DFT results

GGA-PBEsol predicts that TiZn2 Laves phase (biaxial ε∥ = -1.5%, (0001) plane) has a calculated electronic band gap of 0.00 eV.